Simulation summary

HSE06 hybrid DFT predicts that PbGe₂Se₃ [No. 164] has a calculated smallest direct gap of 0.418 eV. HSE06@PBE gives YSi2TaO8 [I-4m2] (+3% shear strain between [001] and [110]) a calculated smallest direct gap of 5.705 eV. GW (G₀W₀@PBE) gives MoSeTe [No. 164] a calculated smallest direct gap of 1.534 eV. PBE0@PBE gives ZrI₄ [No. 15] (-2.25% (001) biaxial strain) a calculated smallest direct gap of 3.458 eV. HSE06 hybrid DFT predicts that Ga4TeSe2S [P3m1] (-4.5% biaxial strain in the (0001) plane) has a calculated smallest direct gap of 1.280 eV. LAK predicts that YLiSeTe [No. 156] has a calculated smallest direct gap of 2.398 eV. r²SCAN+rVV10 gives CaNa₂H₂Cl₂ [No. 123] a calculated smallest direct gap of 3.139 eV. HSE06 hybrid DFT gives Cd2STe [Cm] (+3% biaxial strain in the (010) plane) a calculated smallest direct gap of 0.692 eV. PBE0@PBE gives GeZnO₂ [No. 166] a calculated smallest direct gap of 2.256 eV. PBE+D3(BJ) predicts that Li₅AsO [No. 216] has a calculated smallest direct gap of 0.425 eV. B3LYP predicts that VBiO₄ [No. 125] (uniaxially strained by +1.6% along [100]) has a calculated smallest direct gap of 2.651 eV. PBE+D3(BJ) gives LiBSe₂ [No. 160] (remark: doubtful: the gap is so narrow that the bands may be crossed or inverted) a calculated smallest direct gap of 0.018 eV. rSCAN gives MoSSe [P-3m1] a calculated smallest direct gap of 1.683 eV. rev-vdW-DF2 gives TiK₂As₂ [No. 72] a calculated smallest direct gap of 0.314 eV. GW (G₀W₀@PBEsol) gives CaSO₄ [No. 216] (uniaxially strained by +1% along [001]) a calculated smallest direct gap of 8.124 eV. LAK predicts that Al₂Te₃ [No. 146] (+4.5% [11̄00]/[0001] shear strain) has a calculated smallest direct gap of 1.206 eV. Experiment gives unstrained Al2Te3 (hexagonal, P63mc) a band gap of 2.2 eV.